According to PBE, 2H-ZnS has a cell parameter a of 3.846 Å, a cell length c of 6.307 Å, a density ρ of 4.005 g/cm³, an average nearest-neighbor distance of 2.357 Å and a separation of the closest pair of atoms of 2.357 Å. As measured, ZnS (P63mc) has a = 3.84, c = 6.28 Å (wurtzite) and a density of 4.09 g/cm³ (wurtzite 2H, X-ray density). At the PBEsol level, a Heusler Co2FeSi(110) slab (thickness t = 3.9 Å) shows a WF of 4.87 eV. At the PBEsol level, D019 Fe3Ga (No. 194) shows a cell parameter a of 5.094 Å, a cell length c of 4.111 Å, a density ρ of 8.529 g/cm³, an average nearest-neighbor distance of 2.469 Å and a separation of the closest pair of atoms of 2.442 Å. At the vdW-DF-C09 level, a 2D sheet of PdTa2S2Se4 (No. 12) (N = 2 layers) shows an average DOS within approximately ±0.2 eV of the Fermi level of 0.169 states/eV per atom. At the vdW-DF-C09 level, a 2D sheet of NbMoS4 (No. 8) (1L) shows a calculated energy band gap of 0.00 eV. According to WC, a neutral As-on-Sb antisite (site 2 of 2) in GaAl3Sb2As2 (Pm) (32-atom cell) has a calculated max. energy gap near EF of 0.286 eV and a calculated electronic gap between occupied and empty levels of 0.286 eV. According to revPBE, a Hf2Si(101) slab (No. 140) (thickness t = 10.0 Å) has a calculated energy band gap of 0.00 eV. According to PBEsol, an Al2PAs(11-20) slab (No. 156) (thickness t = 11.9 Å) (remark: doubtful: it includes the strain energy of another functional's geometry) has a specific surface energy of 0.79 J/m^2. At the PBEsol level, Cs2BrCl (No. 166) shows a calculated direct band gap of 4.518 eV. At the LDA level, Ge2SSe (No. 11) shows a directionally averaged hole effective mass (harmonic mean) of 0.442 m0. According to PBE, the (010) surface of CoNiCuSn (P21/m) (6.4 Å film) has an average DOS within approximately ±0.2 eV of the Fermi level of 0.985 states/eV per atom, a spin polarization P close to the Fermi level of -50.55 % and a maximum spin magnetic moment on a single atom of 1.511 μ_B. At the PBEsol level, a magnesium dopant on a gallium site (Mg_Ga) (next to 3 As and 1 Sb) in Ga3AsSb2 (No. 156) (substituted fraction x = 1/12) shows a cell parameter a of 4.235 Å, a cell length c of 10.40 Å, a ⟨d⟩ from the doped site to its 4 NNs of 2.640 Å and a relative change in mean atomic volume of 0.791 %. According to PBEsol, a MnFe2Si(110) slab (No. 225) (thickness t = 7.8 Å) (remark: doubtful) has an average nearest-neighbor distance of 2.357 Å, a film thickness t from the outermost nuclear positions of 6.037 Å and a separation of the closest pair of atoms of 2.302 Å. At the LDA level, a germanium dopant on a boron site (Ge_B) in Al5BN6 (No. 146) (substituted fraction x = 1/4) (remark: doubtful: it includes the strain energy of another functional's geometry) shows a substitution energy E_sub of 3.43 eV. According to LDA, the (100) surface of Ca3GaAl2Sb (Imm2) (10.8 Å film) has an average DOS within approximately ±0.2 eV of the Fermi level of 0.449 states/eV per atom. According to PBEsol, a neutral vacancy on the indium sublattice (V_In) in InAl3O6 (No. 146) (40-atom cell, μi = μi(pure element)) has a formation energy E_f of 7.94 eV.